crystal, space group, case, functional, remark, surface energy [J/m2]
NiFe, R-3m, "(11-20) surface, 7.5 Å film", EAM (force field), -, 1.85
(11-20)-oriented theta-TaN surface, -, film 8.8 angstroms in thickness, DFT-PBEsol, -, 3.48
(001)-oriented B20 NiSi surface, -, film 8.9 angstroms in thickness, DFT-PBEsol, -, 1.09
(010)-oriented InAl₂P₃ surface, "Imm2, orthorhombic", film 11.9 angstroms in thickness, DFT-PBEsol, -, 0.99
(10-10)-oriented ScInAl₂O₆ surface, "P-3m1, trigonal", film 8.4 angstroms in thickness, DFT-PBEsol, -, 1.13
(010)-oriented Ag₂CuSn surface, "P2₁/m, monoclinic", film 9.1 angstroms in thickness, DFT-PBEsol, -, 0.84
GeSiO4, Cmmm, "(100) surface, 6.1 Å film", WC, doubtful: it includes the strain energy of another functional's geometry, 1.09
(001)-oriented MgCuAl₂ surface, "Cmcm, orthorhombic", film 10.6 angstroms in thickness, DFT (r2SCAN), -, 1.58
(100)-oriented β-Ag₂Se surface, -, film 6.7 angstroms in thickness, revPBE, doubtful: it includes the strain energy of another functional's geometry, 0.14
(001)-oriented Cs₂CdF₄ surface, "I4/mmm, tetragonal", film 7.4 angstroms in thickness, PW91, doubtful: it includes the strain energy of another functional's geometry, 0.11
(110)-oriented Rb₂SiF₆ surface, "Fm-3m, cubic", film 6.1 angstroms in thickness, DFT-PBE, -, 0.16
(11-20)-oriented ordered GaP₀.₂As₀.₈ surface, "R3m, rhombohedral", film 4.0 angstroms in thickness, PET-OMat-S (machine-learned potential), -, 0.46
(110)-oriented FeCoNi surface, "I4mm, tetragonal", film 3.5 angstroms in thickness, DFT-PBEsol, -, 2.68
(11-20)-oriented InF₃ surface, "R-3c, rhombohedral", film 13.5 angstroms in thickness, r2SCAN+D4, doubtful: it includes the strain energy of another functional's geometry, 0.91
Cu2InAlO4, P-3m1, "(11-20) surface, 4.6 Å film", SevenNet-0 (machine-learned potential), -, 0.77
(110)-oriented chalcopyrite CuGaS₂ surface, "I-42d, tetragonal", film 5.7 angstroms in thickness, PET-OMat-S (machine-learned potential), -, 0.41